Calculated properties

Compound  Space group  Case  Method  Result  experiment
manganese(II) orthosilicate  Imma, no. 74  u: 6.5, double counting: following, kelvin: 600  PBEsol+DMFT at 600 K with U = 6.5 eV, paramagnetic  computed paramagnetic-phase band gap from dynamical mean-field theory 3.6 eV; max. long-lived local moment mz (DMFT, PM phase) 4.9 Bohr magnetons; maximum instantaneous local moment along a single axis (DMFT) 4.87 Bohr magnetons  -
LaFeBr (lanthanum iron bromide)  P-3m1, no. 164  double counting: following, kelvin: 600  PBEsol+DMFT at 600 K, paramagnetic  computed paramagnetic-phase band gap from dynamical mean-field theory 0.0 eV; correlation-induced mass enhancement calculated with DMFT 2.3; γ per formula unit (DMFT) 19.0 mJ/(mol K²); max. long-lived local moment mz (DMFT, PM phase) 1.0 Bohr magnetons; maximum instantaneous local moment along a single axis (DMFT) 2.10 Bohr magnetons  -
V-Fe-Ni-Zn compound VFeNiZn  F-43m, no. 216  double counting: fixed, kelvin: 600  PBEsol+DMFT at 600 K with a fixed double counting, paramagnetic  computed paramagnetic-phase band gap from dynamical mean-field theory 0.0 eV; correlation-induced mass enhancement calculated with DMFT 1.7; γ per formula unit (DMFT) 18.9 mJ/(mol K²); max. long-lived local moment mz (DMFT, PM phase) 0.7 Bohr magnetons; maximum instantaneous local moment along a single axis (DMFT) 1.88 Bohr magnetons  -
Ba2FeSnO6 (barium iron tin oxide)  P4/mmm, no. 123  double counting: fixed, kelvin: 600  PBEsol+DMFT at 600 K with a fixed double counting, paramagnetic  computed paramagnetic-phase band gap from dynamical mean-field theory 0.0 eV; max. long-lived local moment mz (DMFT, PM phase) 3.4 Bohr magnetons; maximum instantaneous local moment along a single axis (DMFT) 3.54 Bohr magnetons  -
Re-Co-Pd compound ReCo2Pd2  P6_3/mmc, no. 194  u: 7.3, double counting: fixed, kelvin: 600  PBEsol+DMFT at 600 K with U = 7.3 eV and a fixed double counting, paramagnetic  computed paramagnetic-phase band gap from dynamical mean-field theory 0.0 eV; correlation-induced mass enhancement calculated with DMFT 1.9; γ per formula unit (DMFT) 25.1 mJ/(mol K²); max. long-lived local moment mz (DMFT, PM phase) 0.7 Bohr magnetons; maximum instantaneous local moment along a single axis (DMFT) 1.63 Bohr magnetons  -
BaNi12B6  R-3m  -  PBEsol+DMFT at 600 K with a fixed double counting, paramagnetic  computed paramagnetic-phase band gap from dynamical mean-field theory 0.0 eV; correlation-induced mass enhancement calculated with DMFT 1.3; γ per formula unit (DMFT) 27.4 mJ/(mol K²); maximum instantaneous local moment along a single axis (DMFT) 1.04 Bohr magnetons; max. long-lived local moment mz (DMFT, PM phase) 0.1 Bohr magnetons  -
Sr2CoRuO6  Cmc21  double counting: fixed, kelvin: 600  PBEsol+DMFT at 600 K with a fixed double counting, paramagnetic  computed paramagnetic-phase band gap from dynamical mean-field theory 0.0 eV; max. long-lived local moment mz (DMFT, PM phase) 2.0 Bohr magnetons; maximum instantaneous local moment along a single axis (DMFT) 2.36 Bohr magnetons  -
BeCoCl4  I-4  u: 6.8, double counting: following, kelvin: 600  PBEsol+DMFT at 600 K with U = 6.8 eV, paramagnetic  computed paramagnetic-phase band gap from dynamical mean-field theory 4.1 eV; max. long-lived local moment mz (DMFT, PM phase) 2.9 Bohr magnetons; maximum instantaneous local moment along a single axis (DMFT) 2.89 Bohr magnetons  -
Ti4MnGa3  I4/mcm  double counting: fixed, kelvin: 600  PBEsol+DMFT at 600 K with a fixed double counting, paramagnetic  computed paramagnetic-phase band gap from dynamical mean-field theory 0.0 eV; max. long-lived local moment mz (DMFT, PM phase) 2.4 Bohr magnetons; maximum instantaneous local moment along a single axis (DMFT) 3.02 Bohr magnetons  -
AlCrO6Sb  P4_2nm, no. 102  u: 5.6, double counting: following, kelvin: 600  PBEsol+DMFT at 600 K with U = 5.6 eV, paramagnetic  computed paramagnetic-phase band gap from dynamical mean-field theory 0.0 eV; max. long-lived local moment mz (DMFT, PM phase) 2.0 Bohr magnetons; maximum instantaneous local moment along a single axis (DMFT) 2.33 Bohr magnetons  -
Sr2CoH6 (strontium cobalt hydride)  Fm-3m, no. 225  double counting: fixed, kelvin: 600  PBEsol+DMFT at 600 K with a fixed double counting, paramagnetic  computed paramagnetic-phase band gap from dynamical mean-field theory 0.0 eV; correlation-induced mass enhancement calculated with DMFT 1.3; γ per formula unit (DMFT) 4.8 mJ/(mol K²); max. long-lived local moment mz (DMFT, PM phase) 0.2 Bohr magnetons; maximum instantaneous local moment along a single axis (DMFT) 1.25 Bohr magnetons  -
Mn-Be compound Mn5Be7  P-3m1, no. 164  double counting: fixed, kelvin: 600  PBEsol+DMFT at 600 K with a fixed double counting, paramagnetic  computed paramagnetic-phase band gap from dynamical mean-field theory 0.0 eV; local magnetic moment at long times in dynamical mean-field theory 1.8 Bohr magnetons; DMFT local moment μ_loc (instantaneous) 2.62 Bohr magnetons  -
Mn3Os  Immm  double counting: fixed, kelvin: 600  PBEsol+DMFT at 600 K with a fixed double counting, paramagnetic  computed paramagnetic-phase band gap from dynamical mean-field theory 0.0 eV; max. long-lived local moment mz (DMFT, PM phase) 3.2 Bohr magnetons; maximum instantaneous local moment along a single axis (DMFT) 3.45 Bohr magnetons  -
BGe2Ir3Mn3  P-62m, no. 189  double counting: fixed, kelvin: 600  PBEsol+DMFT at 600 K with a fixed double counting, paramagnetic  computed paramagnetic-phase band gap from dynamical mean-field theory 0.0 eV; max. long-lived local moment mz (DMFT, PM phase) 3.5 Bohr magnetons; maximum instantaneous local moment along a single axis (DMFT) 3.63 Bohr magnetons  -
C15 Fe2Hf  -  double counting: fixed, kelvin: 600  PBEsol+DMFT at 600 K with a fixed double counting, paramagnetic  computed paramagnetic-phase band gap from dynamical mean-field theory 0.0 eV; correlation-induced mass enhancement calculated with DMFT 2.1; γ per formula unit (DMFT) 33.6 mJ/(mol K²); max. long-lived local moment mz (DMFT, PM phase) 0.9 Bohr magnetons; maximum instantaneous local moment along a single axis (DMFT) 2.02 Bohr magnetons  -
Co-Ni-Pd compound Co2NiPd  P4/nmm, no. 129  double counting: fixed, kelvin: 600  PBEsol+DMFT at 600 K with a fixed double counting, paramagnetic  computed paramagnetic-phase band gap from dynamical mean-field theory 0.0 eV; correlation-induced mass enhancement calculated with DMFT 3.1; γ per formula unit (DMFT) 110.8 mJ/(mol K²); max. long-lived local moment mz (DMFT, PM phase) 1.4 Bohr magnetons; maximum instantaneous local moment along a single axis (DMFT) 1.81 Bohr magnetons  -
CsCoH3 (cesium cobalt hydride)  P6_3/mmc, no. 194  -  PBEsol+DMFT at 600 K with a fixed double counting, paramagnetic  computed paramagnetic-phase band gap from dynamical mean-field theory 0.0 eV; correlation-induced mass enhancement calculated with DMFT 2.6; γ per formula unit (DMFT) 19.3 mJ/(mol K²); maximum instantaneous local moment along a single axis (DMFT) 1.43 Bohr magnetons; max. long-lived local moment mz (DMFT, PM phase) 0.6 Bohr magnetons  -
Hf-Zr-Co compound HfZrCo4  F-43m, no. 216  double counting: fixed, kelvin: 600  PBEsol+DMFT at 600 K with a fixed double counting, paramagnetic  computed paramagnetic-phase band gap from dynamical mean-field theory 0.0 eV; correlation-induced mass enhancement calculated with DMFT 1.5; γ per formula unit (DMFT) 30.0 mJ/(mol K²); max. long-lived local moment mz (DMFT, PM phase) 0.3 Bohr magnetons; maximum instantaneous local moment along a single axis (DMFT) 1.49 Bohr magnetons  -
Mn-In-Bi compound MnInBi2  I-42d, no. 122  double counting: fixed, kelvin: 600  PBEsol+DMFT at 600 K with a fixed double counting, paramagnetic  computed paramagnetic-phase band gap from dynamical mean-field theory 0.0 eV; max. long-lived local moment mz (DMFT, PM phase) 3.9 Bohr magnetons; maximum instantaneous local moment along a single axis (DMFT) 4.01 Bohr magnetons  -
Mn9Be5Si13 (manganese beryllium silicide)  I4mm, no. 107  -  PBEsol+DMFT at 600 K with a fixed double counting, paramagnetic  computed paramagnetic-phase band gap from dynamical mean-field theory 0.0 eV; correlation-induced mass enhancement calculated with DMFT 1.3; γ per formula unit (DMFT) 26.0 mJ/(mol K²); maximum instantaneous local moment along a single axis (DMFT) 1.74 Bohr magnetons; max. long-lived local moment mz (DMFT, PM phase) 0.2 Bohr magnetons  -
Co-Ni-Sn compound CoNiSn  P6_3/mmc, no. 194  double counting: fixed, kelvin: 600  PBEsol+DMFT at 600 K with a fixed double counting, paramagnetic  computed paramagnetic-phase band gap from dynamical mean-field theory 0.0 eV; correlation-induced mass enhancement calculated with DMFT 1.6; γ per formula unit (DMFT) 8.4 mJ/(mol K²); max. long-lived local moment mz (DMFT, PM phase) 0.3 Bohr magnetons; maximum instantaneous local moment along a single axis (DMFT) 1.38 Bohr magnetons  -
LiCo2Mn3O8 (lithium cobalt manganese oxide)  C2/m, no. 12  double counting: following, kelvin: 600  PBEsol+DMFT at 600 K, paramagnetic  computed paramagnetic-phase band gap from dynamical mean-field theory 1.9 eV; max. long-lived local moment mz (DMFT, PM phase) 3.9 Bohr magnetons; maximum instantaneous local moment along a single axis (DMFT) 3.98 Bohr magnetons  -
vanadium dioxide  Pbcn, no. 60  double counting: following, kelvin: 600  PBEsol+DMFT at 600 K, paramagnetic  computed paramagnetic-phase band gap from dynamical mean-field theory 0.0 eV; correlation-induced mass enhancement calculated with DMFT 2.5; γ per formula unit (DMFT) 21.9 mJ/(mol K²); max. long-lived local moment mz (DMFT, PM phase) 0.7 Bohr magnetons; maximum instantaneous local moment along a single axis (DMFT) 1.58 Bohr magnetons  VO2 (P21/c): band gap 0.6 eV (298 K)
SrFe2N3 (strontium iron nitride)  Cmc2_1, no. 36  double counting: following, kelvin: 600  PBEsol+DMFT at 600 K, paramagnetic  computed paramagnetic-phase band gap from dynamical mean-field theory 0.0 eV; max. long-lived local moment mz (DMFT, PM phase) 3.5 Bohr magnetons; maximum instantaneous local moment along a single axis (DMFT) 3.68 Bohr magnetons  -